First-principles data

| Crystal | Symmetry | Case | Theory | Remark | Result |
|---|---|---|---|---|---|
| reaction Si2H6* → 2 SiH3* on Ni/Si-terminated NiSi(010) (axes b < a < c) | - | - | harmonic transition-state theory on r2SCAN+rVV10//rev-vdW-DF2 | the same calculation in rev-vdW-DF2 missed its lab check on barriers | log10 of the reaction probability per incident gas molecule at 300 °C 0.0 |
| single Hf atom on free-standing ML 1T-TiS2 with a top-bottom S vacancy pair at the shortest possible separation | - | - | HSE06+rVV10 on r2SCAN+rVV10 geometries | the same calculation in r2SCAN+rVV10 missed its lab check; the empty opening is metastable | transition-state energy for penetration relative to the free atom -5.92 eV; relative energy of the pass-through transition state (zero: adatom on pristine sheet) 0.25 eV |
| (101)-oriented alpha-cristobalite SiO2 with 4.9 Q3 Si-OH surface sites per nm² | - | band of the wag of CH2 bonded to C and Zn (mixed with the rock of CH3 bonded to C; one mode per cell) at the reacting site after the step Hf-O-H* + ZnEt2 → Hf-O-ZnEt* + C2H6 (earlier: HfCl4 binds at O-H and loses Cl as HCl, then H2O replaces the grafted group's Cl with OH, releasing HCl (three times)), supercell cross-section 1.6 nm² | DFT-PBEsol | not checked against measurements; another conformer than in r2SCAN+rVV10; the product may have lower forms | IR intensity per cell with the field normal to the surface 3.7 km/mol |
| C on Si's site near the interface of nitrided SiO2 on the polar faces of 4H-SiC | - | 0.9 Å into the amorphous SiO2 from interface 2, the C face, (000-1), of 4H-SiC against nitrided SiO2, at a site bonded to 1 C + 3 O | HISS | one site in one model; includes a wider rearrangement of the stack; not converged with the cell's size; its depth differs with its charge; the same calculation in HSE06 missed its lab check | effective U for charge state +1 -0.26 eV |
| amorphous HfO2 sandwiched between TaN(001) electrodes with 4.8 additional O atoms/nm² | - | N atom (bonded to 5 Ta at 2.18 to 2.29 Å; 3.2 Å from the defect's centre; in the electrode's outer plane) at N on O's site (2.1 Å into the amorphous HfO2 from the electrode's outer plane) in a stack | LAK ΔSCF on r2SCAN geometries | atoms' shifts narrowly missed their lab check; one small model of the interface; the stack has a lower, rebuilt form; includes a wider rearrangement of the stack | N 1s CEBE (zero at EF, scale calibrated to one measured line) 397.78 eV; ΔBE of N 1s (reference: mean line inside the electrode, defect absent) -0.19 eV |
| dissociation of adsorbed CHC(O)CCHCO into adsorbed CHC(O)CCHC and O on Ir(100) | - | - | harmonic transition-state theory on rev-vdW-DF2 | this method missed its lab check on barriers | log10 of the forward rate constant in s⁻¹ at 200 °C 0.8; log10 of the forward rate constant in s⁻¹ at 300 °C 2.8; log10 of the forward rate constant in s⁻¹ at 400 °C 4.2; base-10 logarithm of the per-site reverse rate constant in s⁻¹ at 300 °C and unit coverages 3.8 |
| H/Si(001)-(2×1) (fully covered apart from the reacting sites) | - | band of the Ge-Si stretch of SiH3 bonded to Ge (mixed with the motion of the slab's own bonds; one mode per cell) at the reacting site after the step SiH3CH3(g) → SiH3* + CH3* (at the two atoms of one dimer (bare Si and bare Ge)), supercell cross-section 2.4 nm² | DFT-PBEsol | not checked against measurements; the product may have lower forms; less sure, as it couples to atoms that were held; rough, from few k-points | IR intensity per cell summed over both in-plane directions 0.5 km/mol |
| perovskite cell of 8 CaTiO3 units with co-substitution of 2 Ca by Nd and 2 Ti by Al | - | one quasirandom cell at its zero-stress lattice parameters, Pm space group, pseudocubic axes ordered a ≤ b ≤ c | PBEsol on r2SCAN+rVV10 geometries | not checked against measurements | average Born effective charge of Nd along the a axis 4.05 e; mean Born charge of neodymium in the b direction 3.83 e; mean Z*cc(Nd) 4.06 e; average Born effective charge of Ca along the a axis 2.44 e; mean Born charge of calcium in the b direction 2.62 e; mean Z*cc(Ca) 2.51 e |
| C-type Y2O3 | - | vacancy-germanium pair (Vac_O–Ge_Y), charge -2, spin 1/2, on the Y site with 6 O at a mean 2.28 Å, about C1 symmetry, nucleus: Ge with 1 O at 1.93 Å and 1 Y at 2.94 Å, part of the defect and with the most spin | DFT-HSE06 | - | CQ(⁷³Ge) 105 MHz; asymmetry of the EFG tensor 0.60; site spin magnetisation (Voronoi-cell integration) 0.623 electrons; site-projected net spin of s character (PAW sphere) 0.036 electrons; p-orbital spin population in the atom's PAW sphere 0.290 electrons |
| interstitial O near the interface of SiO2 on Si3N4 | - | 1.4 Å into the amorphous Si3N4 from interface 2, bonded to 2 Si at charge +2, bonded to 2 Si at charge -2, Fermi level at the VBM of amorphous Si3N4, against O2 molecules | DFT-r2SCAN | one site in one model; includes a wider rearrangement of the stack; its depth differs with its charge; not checked against measurements | formation energy of the +1 charge state -0.37 eV |
| interstitial H in non-crystalline In-Sn oxide of metal ratio In:Sn = 5:1 | - | 155-atom model no. 4 | HSE06 (relaxed in HSE06) + transition-state theory with r2SCAN prefactors | a learned potential made the glass; the activation energy is too high, to judge by measurements on In-Ga-Zn oxides | log10 of the defect diffusion coefficient in cm²/s for charge state +1 at 100 °C -20.9; log10 of the defect diffusion coefficient in cm²/s for charge state +1 at 200 °C -16.8; log10 of the defect diffusion coefficient in cm²/s for charge state +1 at 300 °C -14.1; log10 of the defect diffusion coefficient in cm²/s for charge state +1 at 400 °C -12.2 |
| cubic Ag | Fm-3m, cubic | vacancy-hydrogen pair (Vac_Ag–H_i) | RPBE + defect scattering theory | - | residual resistivity per atomic percent in the dilute limit 4.17 μΩ cm per at.% |